First-principles data

## YOI in P4/nmm
optB88-vdW results
hole conductivity effective mass (directional harmonic mean): 0.664 m_0

## In3GaO6 in R3, +3.38% shear strain between [0001] and [11-20]
GGA-PBE results
remark: doubtful
hole conductivity effective mass (directional harmonic mean): 1.710 m_0

## BaNa2S2 in P-3m1
r²SCAN+D3(BJ) results
hole conductivity effective mass (directional harmonic mean): 1.030 m_0

## Mg<sub>2</sub>Pb<sub>3</sub>S<sub>4</sub>Se in Imm2, No. 44, +3% biaxial strain in the (001) plane, other dimensions held
rev-vdW-DF2 results
hole conductivity effective mass (directional harmonic mean): 0.420 m_0